First-principles data

[r²SCAN] Cu3Sr2 in Cmcm (remark: metallic, and in good metals electrons carry most of the heat): bulk/shear modulus ratio = 1.81, compressional wave velocity = 3.43 km s⁻¹, shear wave velocity = 1.93 km s⁻¹, mean sound velocity vm = 2.15 km s⁻¹, ΘD = 220 K, κL,min = 0.48 W m⁻¹ K⁻¹
[r²SCAN+U] Sc2NiB4O10 in P2_1/c: bulk/shear modulus ratio = 1.56, compressional wave velocity = 9.71 km s⁻¹, shear wave velocity = 5.70 km s⁻¹, mean sound velocity vm = 6.32 km s⁻¹, ΘD = 930 K, κL,min = 2.9 W m⁻¹ K⁻¹
[r²SCAN] Y3Pd4Ga2 in C2/m (remark: metallic, and in good metals electrons carry most of the heat): bulk/shear modulus ratio = 5.33, compressional wave velocity = 4.00 km s⁻¹, shear wave velocity = 1.55 km s⁻¹, mean sound velocity vm = 1.76 km s⁻¹, ΘD = 193 K, κL,min = 0.54 W m⁻¹ K⁻¹
[r²SCAN] Al2Zn3 in P2_1/m (remark: metallic, and in good metals electrons carry most of the heat): bulk/shear modulus ratio = 2.80, compressional wave velocity = 4.89 km s⁻¹, shear wave velocity = 2.41 km s⁻¹, mean sound velocity vm = 2.70 km s⁻¹, ΘD = 325 K, κL,min = 0.88 W m⁻¹ K⁻¹